First-principles data

diamond cubic Si in Fd-3m, vacancy of Si next to interstitial H, charge -1, C3v symmetry, local vibrational mode: the 2nd highest of 2, a bend or wag of H across its bond to Si, 2-fold degenerate by HSE06 at r2SCAN's lattice (remark: the ground state's spin is unsure) => harmonic frequency calculated in the 64-atom host supercell with one k-point 597 cm-1